DFT results

According to r²SCAN, MnFeCoSi (space group F-43m) has a R at λ = 450 nm of 54 %, a R at λ = 550 nm of 44 %, a R at λ = 633 nm of 45 % and a R at λ = 650 nm of 45 %.
According to r²SCAN, MgIn (space group Pmma) has a R at λ = 450 nm of 87 %, a R at λ = 550 nm of 81 %, a R at λ = 633 nm of 77 % and a R at λ = 650 nm of 76 %.
At the r²SCAN level, orthorhombic MgRh$_{2}$Ga$_{5}$ (space group No. 71) shows a R at λ = 450 nm of 51 %, a R at λ = 550 nm of 55 %, a R at λ = 633 nm of 58 % and a R at λ = 650 nm of 58 %.
At the r²SCAN level, tetragonal Sc$_{2}$Bi (space group No. 129) shows a R at λ = 450 nm of 39 %, a R at λ = 550 nm of 36 %, a R at λ = 633 nm of 41 % and a R at λ = 650 nm of 44 %.
According to r²SCAN, rhombohedral BaIr$_{6}$Ga$_{12}$ (space group No. 166) has a R at λ = 450 nm of 47 %, a R at λ = 550 nm of 49 %, a R at λ = 633 nm of 45 % and a R at λ = 650 nm of 45 %.
According to r²SCAN, tetragonal LaHfIr$_{2}$Al (space group No. 119) has a R at λ = 450 nm of 49 %, a R at λ = 550 nm of 48 %, a R at λ = 633 nm of 45 % and a R at λ = 650 nm of 46 %.
According to r²SCAN, Ba3Cu2Si4 (space group C2/m) has a R at λ = 450 nm of 36 %, a R at λ = 550 nm of 34 %, a R at λ = 633 nm of 36 % and a R at λ = 650 nm of 38 %.
According to r²SCAN, cubic CaScRh$_{4}$ (space group No. 216) has a R at λ = 450 nm of 69 %, a R at λ = 550 nm of 66 %, a R at λ = 633 nm of 71 % and a R at λ = 650 nm of 71 %.
At the r²SCAN level, cubic CaTi$_{2}$Al$_{20}$ (space group No. 227) shows a R at λ = 450 nm of 70 %, a R at λ = 550 nm of 71 %, a R at λ = 633 nm of 73 % and a R at λ = 650 nm of 73 %.
At the r²SCAN level, rhombohedral La$_{2}$Ir$_{5}$Ga$_{2}$ (space group No. 166) shows a R at λ = 450 nm of 56 %, a R at λ = 550 nm of 60 %, a R at λ = 633 nm of 63 % and a R at λ = 650 nm of 63 %.
According to r²SCAN, orthorhombic Pd$_{8}$AgAl$_{2}$ (space group No. 71) has a R at λ = 450 nm of 57 %, a R at λ = 550 nm of 61 %, a R at λ = 633 nm of 62 % and a R at λ = 650 nm of 62 %.
At the r²SCAN level, tetragonal ordered MgHf$_{0.5}$Zr$_{4.5}$ (space group No. 123) shows a R at λ = 450 nm of 54 %, a R at λ = 550 nm of 56 %, a R at λ = 633 nm of 61 % and a R at λ = 650 nm of 61 %.